| compound | symmetry | case | functional | result |
|---|---|---|---|---|
| HfTiMnRu | F-43m | - | PBEsol+DMFT | maximum long-time d-shell magnetic moment in the paramagnetic phase 0.527 μ_B; largest equal-time local magnetic moment of any d shell 1.947 μ_B; quasiparticle mass enhancement 1.393 |
| La2Pd6Al (0001) | R-3m | t_film = 5.8 Å | PBEsol+DMFT | maximum long-time d-shell magnetic moment in the paramagnetic phase 0.011 μ_B; largest equal-time local magnetic moment of any d shell 0.671 μ_B; quasiparticle mass enhancement 1.009 |
| FeIr6Pt | P4/mmm | - | PBEsol+DMFT | maximum long-time d-shell magnetic moment in the paramagnetic phase 0.914 μ_B; largest equal-time local magnetic moment of any d shell 2.053 μ_B |
| CrN2 | P-6m2 | - | PBEsol+DMFT | maximum long-time d-shell magnetic moment in the paramagnetic phase 0.000 μ_B; largest equal-time local magnetic moment of any d shell 1.814 μ_B |